First-principles data

- amorphous In-Ga-Zn oxide (In:Ga:Zn = 4:1:1), Ga atom (neighbours O at 1.82, 1.83, 1.84 and 1.98 Å; nearest metal Ga at 3.11 Å; 2.52 Å from the defect) at interstitial H (charge +1; as a hydroxyl; nearest metals Zn at 2.4 Å, Ga at 2.5 Å, In at 2.6 Å, In at 2.8 Å and In at 2.9 Å): r2SCAN ΔSCF (remark: not checked against measurements; a learned potential made the glass; without the cell's charged background, about 0.2 eV higher per unit of positive charge) core-level Ga 2p binding-energy shift (relative to its element's mean in the defect-free film) 0.58 eV